Simulation summary

## CaGa2 (10-10) surface in P63/mmc, t_film = 7.8 Å
PET-OMat-S (machine-learned potential) results
γ_surf: 1.17 J/m2

## CdSnAs2 in R-3m
optB88-vdW results
electronic DOS in a window of about ±0.2 eV centered on the Fermi energy: 0.649 states/eV per atom
average band velocity magnitude at EF: 6.984 10⁵ m/s

## HfBiZn in P4/mmm, (110) surface, 9.1 Å film
r2SCAN meta-GGA results
remark: doubtful: it includes the strain energy of another functional's geometry
γ_surf: 0.42 J/m2

## CoNi2Si6 (10-10) surface in P-3m1, t_film = 9.9 Å
DFT (PBE) results
γ_surf: 1.51 J/m2